Calculated properties

crystal & symmetry & case & theory & remark & E_form [eV per atom] \\
\hline
tetragonal ordered Cs0.5Rb1.5S & P-4m2 & - & SevenNet-l3i5 (machine-learned potential) & - & -1.02 \\
Mg4ZnSe5 & R3m & - & r²SCAN & - & -1.33 \\
tetragonal AgAuSn4 & P4/mmm & - & r²SCAN & - & 0.05 \\
tetragonal Y3ZnCu2 & P4/mmm & - & GGA-PBEsol & - & -0.27 \\
monoclinic Cs4TeSeS4 & Cm & - & GGA-PBEsol & - & -0.88 \\
K2Mg2AsP & P21/m & 2 + 2 superlattice & PET-OMAD-S (machine-learned potential) & - & -0.67 \\
cubic LaRhTe & F-43m & - & r²SCAN & - & -1.28 \\
tetragonal La2W4Si3GeC2 & I4mm & - & PET-OMAD-S (machine-learned potential) & - & -0.39 \\
InGaPSb & P21/m & - & r²SCAN & - & -0.02 \\
tetragonal ordered Cd0.5Zn0.5Se & I-42d & - & GGA-PBEsol & - & -0.62 \\
trigonal Zn3SSe2 & P31m & - & GGA-PBEsol & - & -0.71 \\
rhombohedral Sc2CO & R-3m & - & r2SCAN+rVV10 & - & -2.08 \\
hexagonal TiNbGeC & P6_3mc & - & r²SCAN & - & -0.77 \\
tetragonal ordered CdSe0.5Te0.5 & I-42d & - & r²SCAN & - & -0.66 \\
BaCaZn2Ge2 & P-3m1 & - & GGA-PBEsol & - & -0.54 \\
rhombohedral Cd2Cu5O7 & R3m & - & r²SCAN & - & -0.65 \\
monoclinic La6P4SeS & C2/m & - & r²SCAN & - & -2.06 \\
rhombohedral In5N3P2 & R3m & - & r²SCAN & - & -0.03 \\
orthorhombic V2Pd & Fmmm & - & PET-MAD-S 1.6 (machine-learned potential) & doubtful: it relaxed to a cell whose proportions differ from the given one's by over 8% & -0.14 \\
rhombohedral SrAuNiZn & R3m & - & HSE & doubtful: it includes the strain energy of another functional's geometry & -0.27 \\
CaRhGa & P4/nmm & - & MACE-MPA-0 (machine-learned potential) & - & -0.70 \\
trigonal RbKNaRhH6 & P3m1 & - & r2SCAN+D3(BJ)-ATM+SOC & - & -0.42 \\
orthorhombic WPt & Amm2 & - & r2SCAN+rVV10 & doubtful: it includes the strain energy of another functional's geometry & -0.18 \\
orthorhombic Mn5Fe & Cmmm & - & SevenNet-0 (machine-learned potential) & - & -0.02 \\